DFT results

orthorhombic Ca6Ir6Al2Ga [Immm, no. 71] | PET-OMat-S (machine-learned potential) | bulk modulus K: 91 GPa
tetragonal YIrAsO [P4/nmm, no. 129], Ir-site Sn, 1 in 8 | HSE03 | average DOS within approximately ±0.4 eV of the Fermi level: 0.203 states/eV per atom
orthorhombic Tl2HgSe2 [Pbam, no. 55] | PBEsol | formation energy per atom: -0.2 eV per atom
Mn2Cr3AlSe8 [R-3m], neutral Mn-on-Cr antisite, 28-atom cell | HSE06 | theoretical maximum bandgap in the neighbourhood of the Fermi energy: 0.424 eV | theoretical HOMO-LUMO energy gap ΔEHL: 0.000 eV | total spin magnetic moment of the cell: 39 μ_B | highest spin magnetic moment among all atomic sites: 4.471 μ_B
tetragonal Nb3Ru4Al (110) surface [P4/mmm, no. 123], 8.7 Å film | PBEsol | work function φ: 4.5 eV
Fe3Ge [Pm-3m], Be substituting for Fe, 1 in 24 | PBEsol (remark: doubtful) | total spin magnetic moment of the cell: 46.03 μ_B
trigonal VMoP2 (10-10) surface [P-3m1, no. 164], 10.9 Å film | LDA (VWN) (remark: doubtful: it includes the strain energy of another functional's geometry) | surface energy: 2.1 J m-2
monoclinic Hf3V2S10 [C2/m, no. 12] | LDA | average DOS within approximately ±0.4 eV of the Fermi level: 0.423 states/eV per atom | spin polarization ratio near the Fermi energy: 49.61 % | highest spin magnetic moment among all atomic sites: 0.928 μ_B
tetragonal Sc2RuNi [P4/mmm, no. 123] | BEEF-vdW (remark: doubtful: it includes the strain energy of another functional's geometry) | formation energy per atom: -0.6 eV per atom
TiRhGe [P63/mmc], (11-20) surface, 8.6 Å film | vdW-DF3-opt1 | average DOS within approximately ±0.2 eV of the Fermi level: 0.855 states/eV per atom
MnPtS2O8 [C2/m] | HSEsol | theoretical energy gap: 2.9 eV
tetragonal Sc3Pd2 (110) surface [P4/mmm, no. 123], 6.9 Å film | HSE06 (remark: doubtful: it includes the strain energy of another functional's geometry) | surface energy: 1.2 J m-2